First-principles data

crystal, space group, case, functional, remark, surface energy σ [J m⁻²]
hexagonal AuGaSc(112̄0) surface, No. 194, 6.6 Å film, r2SCAN, -, 1.59
BiAs3Se6, P21/m, "(010) surface, 5.7 Å film", LDA, doubtful: it includes the strain energy of another functional's geometry, 0.49
orthorhombic HfMoN₂(010) surface, No. 62, 7.5 Å film, PET-OMAD-S (machine-learned potential), -, 2.32
cubic GaMn₂W(110) surface, No. 225, 8.3 Å film, PET-OMat-S (machine-learned potential), -, 2.19